With r²SCAN+U+rVV10, we obtain for Rb₂WI₂Br₄ in I4/mmm, no. 139 a Vzz(I) of 40.8 ×10²¹ V/m², an I quadrupolar asymmetry parameter ηQ of 0.00, an abs(CQ) for I of 678 MHz, a highest I NQR frequency of 203 MHz, a Vzz(Br) of 26.3 ×10²¹ V/m² and a Br quadrupolar asymmetry parameter ηQ of 0.39.